Calculated properties

QSGW with the vertex run on BaHSi2B2O8F in P1 finished: bandgap Eg (QSGW + vertex) = 8.61 eV, smallest direct gap in vertex-corrected quasiparticle self-consistent GW = 8.61 eV
r²SCAN run on IrPt3Si2 in P-62m finished: calculated band gap = 0.00 eV
r²SCAN run on BaLa9Ge2S8 in P4/nmm finished: ΔHf = -2.16 eV per atom
r²SCAN run on Sn2NbO4 in P42/m finished: total magnetic moment per atom = 0.00 μB per atom
r²SCAN run on Ba3Ge2Se2 in P2/c finished: modulus of rigidity (G) = 15 GPa, elastic modulus (E) = 40 GPa
r²SCAN run on Ca6SnO8 in Fm-3m, (111) surface finished: r²SCAN adsorption energy E_ads of molecularly adsorbed CH4 = -0.32 eV
HSE06 run on CsK7Si8 in P23 finished: calculated band gap = 1.84 eV
r²SCAN run on RbZn2VMoO8 in R3 finished: total magnetic moment per atom = 0.00 μB per atom